Computed values

| Compound | Space group | System | Theory | Minimum Sc–O interatomic distance in charge state +2 [angstrom] | off-center distance of the Sc dopant, charge state +2 [angstrom] | Minimum Sc–O interatomic distance in charge state +1 [angstrom] | off-center distance of the Sc dopant, charge state +1 [angstrom] | Minimum Sc–O interatomic distance in charge state -2 [angstrom] | off-center distance of the Sc dopant, charge state -2 [angstrom] |
|---|---|---|---|---|---|---|---|---|---|
| Aurivillius-phase SBT | Cmc21 | Sc_Ta | hybrid DFT (HSE06) | 1.98 | 0.18 | 1.95 | 0.27 | 2.01 | 0.04 |